With DFT (PBEsol), we obtain for Ba2NbO6Ti (space group P4/mmm, #123) an electronic density of states near the Fermi level (within about 0.2 eV) of 0.198 states/eV per atom, a shear modulus (VRH average) of 109.0 GPa, a polycrystalline Young's modulus (Hill) of 272.5 GPa, a c11 of 343.5 GPa, a c12 of 103.7 GPa and a c13 of 102.4 GPa.
With DFT (PBEsol), we obtain for Si4Ti3V (space group Pm, #6) (P = 15 GPa) a calculated bandgap energy of 0.00 eV.
Calculations on Al2Sn (space group I4/mmm, #139) (constrained to the Al2Pb lattice) with DFT (PBE) (remark: doubtful) yield an electronic density of states near the Fermi level (within about 0.2 eV) of 0.493 states/eV per atom.
Calculations on hcp Zr (applied [0001]–[1-100] shear of +2.25%) with DFT (PBE) yield a lowest zone-center optical phonon frequency (negative if imaginary) of 76.36 cm-1.
Calculations on HfO6Zr2 (space group Immm, #71) with DFT (PBE) yield a calculated minimum direct band gap of 3.717 eV.
Calculations on Pt4Si3Ti (space group Pm, #6) with WC yield an enthalpy of formation of -0.69 eV per atom.
Calculations on Nb3Si3Ti2 (space group P63/mcm, #193) (constrained to the Zr3Ti2Si3 lattice) with r2SCAN+rVV10 yield a calculated bandgap energy of 0.00 eV.
With DFT (PBEsol), we obtain for Sn3GeSi2N8 (space group Pm) (+3% biaxial strain in the (001) plane, other dimensions held) a calculated bandgap energy of 0.98 eV.
Calculations on ordered Sb0.5P1.5AsGa2 (space group R3m, #160) with AM05 yield an enthalpy of formation of -0.16 eV per atom.
Calculations on wolframite NiO4W (+3% strain along [100], no Poisson relaxation) with r2SCAN meta-GGA (remark: not the ground state) yield a net magnetization of 0.33 μB/atom.
Calculations on ordered Ba0.5Sr0.5TiO3 (space group Pm, #6) ([010] axis strained uniaxially by +0.75%) with DFT (PBEsol) yield a unit-cell edge length b of 7.922 Å and a volumetric mass density of 5.615 g cm⁻³.
With RPBE, we obtain for AgHF2 (space group R-3m) a c33 of 42.28 GPa and a c44 of 0.94 GPa.
When unstrained SiC (3C, F-43m) is measured, the static permittivity is 9.7 (300 K). Calculations on 3C-SiC (space group F-43m) (-1.5% biaxial strain in the (110) plane) with DFT (PBEsol) yield a static k value of 10.3.
Calculations on HfO8SiTi2 (space group Pmmm, #47) with DFT (PBEsol) yield a V/N of 10.3 Å3/atom.
With PET-OMAD-S+D3(BJ) (machine-learned potential), we obtain for ordered W0.5Mo0.5S1.75Se0.25 (space group Pm, #6) a bulk modulus K of 79 GPa.
Calculations on Fe2PdNi (space group P4/mmm) (+3% biaxial strain in the (001) plane, other dimensions held) with vdW-DF-C09 yield a net magnetization of 1.66 μB/atom.